Simulation summary

trigonal LuAu2AgGa2 (P-3m1) was studied in DFT (r2SCAN), where its ρ_calc equals 12.27 g/cm^3, its mean NN distance equals 2.725 Å, its lattice parameter a equals 4.475 Å, its length of lattice vector c equals 6.367 Å and its average distance from the Lu site to its 14 nearest neighbors equals 3.100 Å.

Within DFT (r2SCAN), trigonal CaOsRuO6 (P312) (in the SrOsRuO6 lattice) (remark: doubtful: the cells may be in different spin or electronic states, so their differences needn't come from the stated change; without LO-TO splitting) is found to have a highest optical phonon frequency at Γ of 622 cm⁻¹.